DFT results

* thermal ALD of Ru on Ru(10-15) using Ru(acac)2(CO)2 and H2O, doses: 10 Pa for 2 s then 100 Pa for 10 s, with 5 s purges, acac: acetylacetonate: a mean-field microkinetic model on rev-vdW-DF2 (worse than guessing on published processes) (remark: this model missed its lab check; every site acts as a step edge in the model; the precursor already loosens a ligand as it lands; the model has no sink for the precursor's carbon, so any that stays limits growth; no growth of Ru; that may be false, as this functional puts deposition too far uphill; not yet steady) net Ru growth per cycle (100 °C) 0.0091 atoms/nm²